Computed values

Crystal  Space group  Functional  Remark  Highest long-lived on-site d-electron moment in the paramagnetic (PM) phase [Bohr magnetons]  Instantaneous d-shell moment (maximum over sites) [Bohr magnetons]
Fe2GeNi3  P-3m1  PBEsol+DMFT  doubtful: the cells may differ in a second way, such as a distortion that only some of them made, so their differences needn't come from the stated change  2.410  2.688
CuGa2MnRu4  P4/mmm  PBEsol+DMFT  -  2.802  3.136